According to MS-B86bl, TiPdSi(10-10) [P-62m] (9.2 Å film) has a N(E) within ~0.2 eV of EF of 0.830 states/eV per atom.

According to r2SCAN, the (001) surface of rock-salt GaP [Fm-3m] (7.6 Å film) has a N(E) within ~0.2 eV of EF of 0.513 states/eV per atom.